DFT results

formula & symmetry & method & width of the Fermi-level window between the doping limits [eV] \\
\hline
ZnSiAsP & I2$_1$2$_1$2$_1$ & derived from HSE06, and from the study of doping limits (r2SCAN, against HSE06's band edges) & 1.90 \\
Ag$_2$BeSiS$_4$ & I$\bar{4}$ & derived from HSE06, and from the study of doping limits (r2SCAN, against HSE06's band edges) & 1.52 \\
MgZnSi2P4 & I-4 & derived from HSE06, and from the study of doping limits (r2SCAN+rVV10, against HSE06's band edges) & 1.64 \\
CaAl2Si2-type BaMg$_2$As$_2$ & - & derived from HSE06, and from the study of doping limits (r2SCAN, against HSE06's band edges) & 2.41 \\
CaAsP$_2$ & P$\bar{1}$ & derived from HSE06, and from the study of doping limits (r2SCAN, against HSE06's band edges) & 2.07 \\
Sc$_3$MoN$_4$ & I$\bar{4}$3m & derived from HSE06, and from the study of doping limits (r2SCAN, against HSE06's band edges) & 1.21 \\
CaCd3Se4 & P-43m & derived from HSE06, and from the study of doping limits (r2SCAN+rVV10, against HSE06's band edges) & 2.10 \\
Cd3ZnTe4 & P-43m & derived from HSE06, and from the study of doping limits (r2SCAN+rVV10, against HSE06's band edges) & 2.15 \\
Hg$_2$CdTe$_2$Se & Cmc2$_1$ & derived from HSE06, and from the study of doping limits (r2SCAN+rVV10, against HSE06's band edges) & 1.23 \\
terbium tin oxide (Tb$_2$Sn$_2$O$_7$) & Fd$\bar{3}$m & derived from HSE06, and from the study of doping limits (r2SCAN, against HSE06's band edges) & 3.19 \\
Ca$_3$Ga$_2$N$_4$ & C2/c & derived from HSE06, and from the study of doping limits (r2SCAN, against HSE06's band edges) & 2.06 \\
Tb2Ti2O5S2 & I4/mmm & derived from HSE06, and from the study of doping limits (r2SCAN, against HSE06's band edges) & 2.28 \\
SrZn$_2$N$_2$ & P$\bar{3}$m1 & derived from HSE06, and from the study of doping limits (r2SCAN, against HSE06's band edges) & 1.63 \\
Cu2ZnSiSeS3 & Cm & derived from HSE06, and from the study of doping limits (r2SCAN, against HSE06's band edges) & 0.64 \\
Ge3TeSe2 & Cm & derived from HSE06, and from the study of doping limits (r2SCAN+rVV10, against HSE06's band edges) & 0.73 \\
orthorhombic calcium zirconium oxide & - & derived from HSE06, and from the study of doping limits (r2SCAN, against HSE06's band edges) & 3.66 \\
MgZn$_2$P$_2$ & P$\bar{3}$m1 & derived from HSE06, and from the study of doping limits (r2SCAN, against HSE06's band edges) & 1.39 \\
Cu2GaBSe4 & I-4 & derived from HSE06, and from the study of doping limits (r2SCAN+rVV10, against HSE06's band edges) & 1.15 \\
RuSi4P4 & P1 & derived from HSE06, and from the study of doping limits (r2SCAN, against HSE06's band edges) & 2.01 \\
GaAl$_3$N$_4$ & Pm & derived from HSE06, and from the study of doping limits (r2SCAN, against HSE06's band edges) & 4.76 \\
Cu$_2$CdSnTe$_2$S$_2$ & C2 & derived from HSE06, and from the study of doping limits (r2SCAN, against HSE06's band edges) & 0.50 \\
CdZn2Te3 & Cc & derived from HSE06, and from the study of doping limits (r2SCAN+rVV10, against HSE06's band edges) & 2.27 \\
B1 barium monotelluride & - & derived from HSE06, and from the study of doping limits (r2SCAN, against HSE06's band edges) & 4.05 \\
Sr$_6$SnO$_8$ & Fm$\bar{3}$m & derived from HSE06, and from the study of doping limits (r2SCAN, against HSE06's band edges) & 2.48 \\